monoclinic ordered ZnS0.2Se0.4Te0.4 (space group Cm), As substituting for Se (As_Se) (site 1 of 2), substituted fraction x = 1/6 | GGA-PBEsol | energy of substitution 1.7 eV
tetragonal Cr8Co (space group I4/mmm), neutral C interstitial defect (C_i), cell size N_atoms = 27 | PBEsol+DMFT | long-time d-shell moment in the paramagnet (maximum over sites) 0.614 μB | instantaneous d-shell moment (maximum over sites) 1.972 μB
monoclinic Ge4Si9C (space group Cm) | GGA-PBEsol | bulk modulus B0 92 GPa
millerite (NiS), (11-20) slab, t_film = 14.1 Å | r²SCAN | density of states within about 0.2 eV of the Fermi energy 0.348 states/eV per atom
SrRuP (space group P4/nmm), (100) surface, 10.0 Å film | MS1 | electron work function 3.3 eV
monoclinic TaNb2W8 (space group C2/m), (001) slab, t_film = 6.9 Å | r²SCAN | surface energy per unit area 3.7 J/m2
Ir4Rh4Zn4AlIn3 (space group P-43m) | HSE | calculated energy gap 0.0 eV
orthorhombic RuB2, Li substituting for Ru (Li_Ru), substituted fraction x = 1/8 | r²SCAN+D3(BJ) | density of states within about 0.4 eV of the Fermi energy 0.223 states/eV per atom